Calculations on BiMg2AlO6 (space group R3) with r²SCAN yield a formation energy of -2.32 eV/atom.
Calculations on TiMoB4 (space group P6/mmm) with r²SCAN yield a formation energy of -0.71 eV/atom.
Calculations on cinnabar-type HgTe with r²SCAN yield a formation energy of -0.17 eV/atom. As measured, HgTe (F-43m) has a formation enthalpy of -0.165 eV/atom (298 K).
Calculations on YRhSi3 (space group I4mm) with r²SCAN yield a formation energy of -0.80 eV/atom.
Calculations on UNi3Al2 (space group P6/mmm) (NM calculation) with r²SCAN yield a formation energy of -0.28 eV/atom.
With rev-vdW-DF2, we obtain for PaMoBe4 (space group P-6m2) a formation energy of 0.11 eV/atom.
Calculations on Li3FeF6 (space group P-31c) with r2SCAN+U yield a formation energy of -2.94 eV/atom.
With r2SCAN+rVV10, we obtain for AgCuI2 (space group I-42d) a formation energy of -0.20 eV/atom.
With r2SCAN+rVV10, we obtain for Na5TlSe4 (space group I222) a formation energy of -1.00 eV/atom.
Calculations on TaI2Br3 (space group C2/m) with r2SCAN+rVV10 yield a formation energy of -0.83 eV/atom.
With r2SCAN+rVV10, we obtain for Ba4PbTe4S (space group R3m) a formation energy of -1.83 eV/atom.
Calculations on Sr2MnReO6 (space group P21/c) with r2SCAN+rVV10 yield a formation energy of -2.56 eV/atom.